Computed values

Crystal & Space group & System & Theory & Remark & Result \\
\hline
amorphous La₂Si₂O₇ with one added In atom & - & lowest-energy site per supercell, averaged over supercells & HSE06 on r²SCAN geometries & not checked against measurements; a learned potential made the glass & ε(3+/+) − Ev 2.91 eV; ε(+/0) − Ev 4.73 eV \\
amorphous Si₄O₅N₂ with one added Mg atom & - & lowest-energy site per supercell, averaged over supercells & r2SCAN & not checked against measurements; a learned potential made the glass & ε(2+/0) − Ev 1.81 eV \\
monoclinic HfO2 & P21/c & Lu on Hf's site next to a vacancy of O, on the O site with 3 Hf neighbours at a mean 2.08 Å, net spin 0 μB at charge +1 and 1 μB at charge 0, in a metastable form at charge 0 & HSE06 & - & ε(+/0) − Ev 3.97 eV; Ec − ε(+/0) 1.75 eV \\
wurtzite GaN & P63mc & O on N's site next to a vacancy of N, net spin 1 μB at charge +1 and 0 μB at charge 0 & DD-r²SCAN & - & ε(+/0) − Ev 2.83 eV; Ec − ε(+/0) 0.86 eV \\
zinc-blende gallium monophosphide & - & point defect Pt_{Ga}, total magnetization (μB): 0 for q = -1, 1 for q = -2 & r2SCAN & the spin is unsure; this method missed its lab check & ε(-/2-) − Ev 1.23 eV; Ec − ε(-/2-) 0.62 eV \\
hafnium zirconate & Pc & nearest-neighbor W_{Hf}–La_{Hf} pair, ordered alloy, ground-state structure in each charge state & HSE06 & not checked against measurements & ε(+/0) − Ev 3.25 eV; ∂(ε(+1/0) − E_VBM)/∂P 0 meV/GPa; pressure coefficient of the energy separation from the (+1/0) level up to the CBM 11 meV/GPa \\
alpha-Al2O3 & R-3c & Pt on Al's site, net spin 2 μB at charge -1 and 1 μB at charge -2 & DD-r²SCAN & one charge is never the lowest (negative U) & ε(-/2-) − Ev 7.28 eV; Ec − ε(-/2-) 2.87 eV \\
InGaZnO4 & P2/m & Hf on In's site next to interstitial O, with its cations ordered, on the In site with 6 O neighbours at a mean 2.19 Å, net spin 1 μB at charge +2 and 0 μB at charge +1 & DD-r²SCAN & - & ε(2+/+) − Ev 1.06 eV; Ec − ε(2+/+) 3.02 eV \\
ordered inverse spinel dizinc stannate & P4₁22 & point defect Pdᵢ & r²SCAN with HSE06 band edges & a lower state may be missing; less sure for a partly filled d or f shell; an unsure finite-size correction; the host's gap may be too narrow & ε(4+/3+) − Ev 0.80 eV; Ec − ε(4+/3+) 2.47 eV; ε(3+/2+) − Ev 1.38 eV; Ec − ε(3+/2+) 1.89 eV \\
GaAl₇N₈ & Cm & point defect Ptᵢ, ordered alloy & HSE06 & a lower state may be missing; spin-orbit coupling matters here, and is left out; less sure for a partly filled d or f shell; the host's gap may be too narrow; this method missed its lab check & ε(4+/3+) − Ev 0.54 eV; Ec − ε(4+/3+) 4.69 eV \\
rhombohedral Bi2Se3 & R-3m & B on Se's site, on the 3a site with 6 Bi neighbours at a mean 3.07 Å & DD-RSH-CAM & spin-orbit coupling matters here, and is left out; a charge may not be stable; this method missed its lab check & ε(3+/3-) − Ev 0.73 eV; Ec − ε(3+/3-) 0.01 eV \\
amorphous ZrSiO₄ with one added Ag atom & - & lowest-energy site per supercell, averaged over supercells & r2SCAN & not checked against measurements; a learned potential made the glass & ε(2+/+) − Ev 0.08 eV \\
YAG (yttrium aluminium garnet) & Ia3̄d & point defect Ni_{Y} & DD-RSH-CAM & less sure for a partly filled d or f shell; the carriers may be the host's own; a charge may not be stable; the host's gap may be too wide; this method missed its lab check & ε(2+/+) − Ev 1.51 eV; Ec − ε(2+/+) 6.57 eV \\
rhombohedral perovskite lanthanum aluminium oxide & - & point defect Ni_{Al}, total magnetization (μB): 0 for q = +1, 1 for q = 0 & r2SCAN & this method missed its lab check & ε(+/0) − Ev 1.07 eV; Ec − ε(+/0) 3.32 eV \\
amorphous Si₂N₂O with one added Ti atom & - & lowest-energy site per supercell, averaged over supercells & PBEsol on r²SCAN geometries & not checked against measurements; a learned potential made the glass; the guest binds to a flaw of the glass in some cells; this method may prefer other sites & ε(2+/+) − Ev 0.79 eV; ε(+/0) − Ev 2.03 eV \\
alpha-quartz silicon(IV) oxide & - & nearest-neighbor V_{O}–C_{Si} pair, total magnetic moment 0 μB for q = 0 and 1 μB for q = -1, metastable configuration at q = -1 & HSE06 & - & ε(0/-) − Ev 7.32 eV; Ec − ε(0/-) 0.50 eV \\
β-Ga2O3 & C2/m & Be on Ga's site next to Ge on Ga's site, in its lowest form at each charge & HSE06 & not checked against measurements & ε(+/0) − Ev 0.86 eV; ∂(ε(+1/0) − E_VBM)/∂P -7 meV/GPa; pressure coefficient of the energy separation from the (+1/0) level up to the CBM 53 meV/GPa \\
diamond cubic Si & Fd-3m & Se on Si's site next to Te on Si's site, in its lowest form at each charge & DD-r²SCAN & - & ε(+/0) − Ev 0.98 eV; ∂(ε(+1/0) − E_VBM)/∂P -12 meV/GPa; pressure coefficient of the energy separation from the (+1/0) level up to the CBM -5 meV/GPa \\
cubic SrTiO3 & Pm-3m & interstitial Au & r²SCAN with HSE06 band edges & a lower state may be missing; spin-orbit coupling matters here, and is left out; less sure for a partly filled d or f shell; the host's gap is unsure & ε(3+/+) − Ev 2.00 eV; Ec − ε(3+/+) 1.33 eV \\
InAl₃P₄ & P4̄3m & point defect F_{P}, ordered alloy & HSE06 & the host's gap may be too narrow & ε(2+/0) − Ev 0.91 eV; Ec − ε(2+/0) 1.49 eV \\
stibnite diantimony trisulfide & - & point defect Pdᵢ & DD-RSH-CAM & a lower state may be missing; less sure for a partly filled d or f shell; a charge may not be stable; this method missed its lab check & ε(4+/2+) − Ev 0.18 eV; Ec − ε(4+/2+) 1.63 eV; ε(2+/+) − Ev 0.71 eV; Ec − ε(2+/+) 1.10 eV; ε(+/0) − Ev 0.78 eV; Ec − ε(+/0) 1.04 eV \\
hexagonal molybdenum(IV) telluride & - & point defect Taᵢ & G0W0 from r²SCAN + r²SCAN+rVV10 relaxation energies & a lower state may be missing; not converged with the cell's size; spin-orbit coupling matters here, and is left out; less sure for a partly filled d or f shell; not checked against measurements & ε(0/-) − Ev 0.71 eV \\
Ga₃AlP₄ & P4̄3m & point defect Ir_{Ga}, ordered alloy & r²SCAN with HSE06 band edges & spin-orbit coupling matters here, and is left out; less sure for a partly filled d or f shell; a charge may not be stable & ε(-/2-) − Ev 2.10 eV; Ec − ε(-/2-) 0.19 eV \\
luzonite-type Ga₃AlAs₄ & - & point defect Pᵢ, ordered alloy & r²SCAN with HSE06 band edges + a polaron self-interaction correction & a lower state may be missing; may be too deep; a charge may not be stable & ε(+/0) − Ev 0.76 eV; Ec − ε(+/0) 0.91 eV; ε(0/-) − Ev 0.94 eV; Ec − ε(0/-) 0.73 eV \\
sphalerite-type cadmium(II) telluride & - & point defect Moᵢ & DD-RSH-CAM & a lower state may be missing; spin-orbit coupling matters here, and is left out; less sure for a partly filled d or f shell; this method missed its lab check & ε(2+/+) − Ev 0.73 eV; Ec − ε(2+/+) 1.23 eV \\
silicon carbodiimide nitride & Aea2 & point defect Co_{Si} & r²SCAN with HSE06 band edges & less sure for a partly filled d or f shell; the host's gap may be too narrow; this method missed its lab check & ε(+/0) − Ev 0.56 eV; Ec − ε(+/0) 5.21 eV; ε(0/-) − Ev 1.58 eV; Ec − ε(0/-) 4.20 eV; ε(-/2-) − Ev 3.22 eV; Ec − ε(-/2-) 2.55 eV \\
hafnium(IV) silicate & I4₁/amd & nearest-neighbor Y_{Hf}–B_{Si} pair, lowest-energy configuration for each charge state & HSE06 & the pair may not be bound; not checked against measurements & ε(-/2-) − Ev 1.61 eV; ∂(ε(-1/-2) − E_VBM)/∂P 3 meV/GPa; pressure coefficient of the energy separation from the (-1/-2) level up to the CBM 22 meV/GPa \\
Bi3SbTe6 & R-3m & interstitial Si, an ordered alloy & HSE06 & a lower state may be missing; spin-orbit coupling matters here, and is left out; this method missed its lab check & ε(4+/2+) − Ev 0.40 eV; Ec − ε(4+/2+) 0.32 eV \\
baddeleyite (zirconium(IV) oxide) & - & nearest-neighbor Y_{Zr}–Ge_{Zr} pair, lowest-energy configuration for each charge state & r2SCAN & the pair may not be bound; its two charges lie on unlike sites or axes; not checked against measurements & ε(-/3-) − Ev 3.29 eV; ∂(ε(-1/-3) − E_VBM)/∂P 47 meV/GPa; pressure coefficient of the energy separation from the (-1/-3) level up to the CBM -46 meV/GPa \\
amorphous Si₄O₅N₂ with one added Rh atom & - & lowest-energy site per supercell, averaged over supercells & PBEsol on r²SCAN geometries & not checked against measurements; a learned potential made the glass & ε(0/-) − Ev 2.01 eV \\
rhombohedral lithium metaniobate & R3c & point defect Pt_{Nb} & r²SCAN with HSE06 band edges & spin-orbit coupling matters here, and is left out; a charge may not be stable; less sure for a partly filled d or f shell; an unsure finite-size correction; the carriers may be the host's own; the host's gap is unsure & ε(5+/4+) − Ev 0.40 eV; Ec − ε(5+/4+) 4.63 eV \\
ScAl7N8 & Cm & Er on Sc's site, an ordered alloy & DD-RSH-CAM & 4f levels left out & ε(+/0) − Ev 1.01 eV; Ec − ε(+/0) 4.99 eV \\